r2SCAN+rVV10 gives Cs3Pa2Se5F2 (I4/mmm, No. 139) a distance between the nearest protactinium and fluorine atoms of 2.15 Å, a distance between the nearest protactinium and selenium atoms of 2.76 Å, a distance between the nearest cesium and fluorine atoms of 2.93 Å and a distance between the nearest cesium and selenium atoms of 3.57 Å.
r²SCAN predicts that Sr2AuIn6 (P-3m1, No. 164) has a distance between the nearest gold and indium atoms of 2.87 Å and a distance between the nearest strontium and indium atoms of 3.49 Å.
r²SCAN gives LaFeSi2 (P2_1/m, No. 11) a distance between the nearest iron and silicon atoms of 2.35 Å and a distance between the nearest lanthanum and silicon atoms of 3.06 Å.
r²SCAN gives HfAuAl (F-43m, No. 216) a distance between the nearest gold and aluminum atoms of 2.71 Å and a distance between the nearest hafnium and gold atoms of 2.71 Å.
r²SCAN predicts that AgAl4 (I4/m, No. 87) has a distance between the nearest silver and aluminum atoms of 2.82 Å.
r²SCAN predicts that Ge3Ir2Te3 (R-3) has a distance between the nearest germanium and iridium atoms of 2.42 Å and a distance between the nearest iridium and tellurium atoms of 2.64 Å.
r²SCAN gives Na3Pm2(BO3)3 (Amm2, No. 38) a distance between the nearest boron and oxygen atoms of 1.36 Å, a distance between the nearest sodium and oxygen atoms of 2.31 Å and a distance between the nearest promethium and oxygen atoms of 2.36 Å.
r²SCAN predicts that AgIn6Ga3 (P2_1/c, No. 14) has a distance between the nearest indium and gallium atoms of 2.79 Å and a distance between the nearest silver and indium atoms of 2.83 Å.
r²SCAN predicts that CdZn(SeCN)4 (I-4) has a distance between the nearest carbon and nitrogen atoms of 1.16 Å, a distance between the nearest carbon and selenium atoms of 1.80 Å, a distance between the nearest zinc and nitrogen atoms of 1.95 Å and a distance between the nearest cadmium and selenium atoms of 2.69 Å.
r²SCAN gives Mg2Cu3Al (P6_3/mmc, No. 194) a shortest Cu–Cu distance of 2.46 Å, a distance between the nearest copper and aluminum atoms of 2.48 Å and a distance between the nearest magnesium and copper atoms of 2.86 Å.
r²SCAN predicts that Zr3Si (Pnma, No. 62) has a distance between the nearest zirconium and silicon atoms of 2.74 Å.
r²SCAN predicts that Au2RhIn (I-4m2, No. 119) has a shortest Au–Au distance of 2.86 Å, a distance between the nearest gold and indium atoms of 2.86 Å and a distance between the nearest gold and rhodium atoms of 2.86 Å.
r²SCAN gives VW6Mo (Cmmm, No. 65) a shortest W–W distance of 2.70 Å, a distance between the nearest vanadium and tungsten atoms of 2.71 Å and a distance between the nearest tungsten and molybdenum atoms of 2.72 Å.
r²SCAN gives SmPt2Si2 (P4/nmm) a distance between the nearest platinum and silicon atoms of 2.41 Å and a distance between the nearest samarium and silicon atoms of 3.20 Å.
r²SCAN predicts that SrScAu4Zn2 (R-3m, No. 166) has a distance between the nearest gold and zinc atoms of 2.69 Å, a distance between the nearest scandium and gold atoms of 2.73 Å and a distance between the nearest strontium and gold atoms of 3.21 Å.
r²SCAN gives BaRu(BO3)2 (R-3, No. 148) a distance between the nearest boron and oxygen atoms of 1.37 Å, a distance between the nearest ruthenium and oxygen atoms of 1.99 Å and a distance between the nearest barium and oxygen atoms of 2.73 Å.